When Ge1 Mo1 Si1 Ti1 [P3m1] (1 + 1 superlattice) is calculated with WC, the density of states within about 0.4 eV of the Fermi level is 0.597 states/eV per atom.

When a sheet of MoTe2 (two layers, turned 180°, Te over Mo) is calculated with rev-vdW-DF2, the electron affinity is 4.1 eV.